DFT results

With HSE06@PBE, we obtain for a Si-for-N substitution (SiN) (site 1 of 2) in monoclinic AsPN2F4 (Cm, no. 8) (on 1 of 6 sublattice sites) a calculated HOMO-LUMO gap of 1.782 eV, a total spin moment per cell of 1 Bohr magnetons and a maximum site-projected spin moment of 0.239 Bohr magnetons. With PBE, we obtain for the (100) surface of TiMo (Cmmm) (6.3 Å film) a ⟨d_NN⟩ of 2.583 angstrom, a film thickness measured between the outermost atomic centers of 4.659 angstrom and a minimum nearest-neighbour distance of 2.581 angstrom.